Computed values

crystal	space group	case	method	result
SiGe	I-4m2	3 + 3 superlattice	DFT (r2SCAN)	density 3.915 g/cm³; mean distance to the nearest neighbour 2.393 Å; lattice constant a 3.927 Å; lattice constant c 16.62 Å; mean distance from Ge to its 4 nearest neighbours 2.424 Å; mean distance from Si to its 4 nearest neighbours 2.382 Å
CsLaHfZrO6	Cm	1 + 1 superlattice	DFT-PBEsol	calculated band gap 3.04 eV
SnAgPd₂	Fm3̄m	-	DFT-PBEsol	density 11.17 g/cm³; mean distance to the nearest neighbour 2.768 Å; lattice constant a 6.392 Å; mean distance from Pd to its 8 nearest neighbours 2.768 Å
PtNi₆CuFe₂Y₂	P6̄m2	1/1 SL	LDA (VWN)	net moment 0.56 μB per atom
AgCoFe₂	Pmmm	-	DFT-PBE	lattice constant a 2.750 Å; lattice constant b 3.450 Å; lattice constant c 5.597 Å; density 8.708 g/cm³; mean distance to the nearest neighbour 2.478 Å; mean distance from Ag to its 12 nearest neighbours 2.753 Å
ordered In₀.₇₅Ga₀.₂₅Se₀.₅S₀.₅	P3m1	-	DFT (LDA)	hole mass (harmonic mean over directions) 0.182 m_e
ordered CdTe₀.₂₅S₀.₂₅Se₀.₅	P3m1	2/2 SL	DFT-PBEsol	energy of formation -0.50 eV per atom
ordered Hf₀.₅Ti₀.₅Si	Cmmm	-	PET-MAD-S 1.6 (machine-learned potential)	energy of formation -0.46 eV per atom
ordered TaNbCTe₀.₅S₀.₅	Pmm2	3/3 SL	DFT-PBE	density 10.16 g/cm³; mean distance to the nearest neighbour 2.386 Å; lattice constant a 3.132 Å; lattice constant b 9.877 Å; lattice constant c 11.60 Å; mean distance from Te to its 6 nearest neighbours 2.720 Å
ordered Zn₀.₅Hg₀.₅HfO₃	R32	1/1 SL	MACE-MPA-0 (machine-learned potential)	shear modulus (Hill average) 75.57 GPa; Young's modulus (Hill average) 198.0 GPa; highest zone-centre vibration of the computed cell 725.5 cm⁻¹; Poisson's ratio (Hill average) 0.310; longitudinal speed of sound in a polycrystal 5.405 km/s; transverse speed of sound in a polycrystal 2.836 km/s
AlPtBa	P6̄m2	-	DFT-PBE	density of states within about 0.4 eV of the Fermi level 0.788 states/eV per atom
Ta₂CuLiO₆	R3̄	2/2 SL	SevenNet-0+D3(BJ) (machine-learned potential)	bulk modulus 181 GPa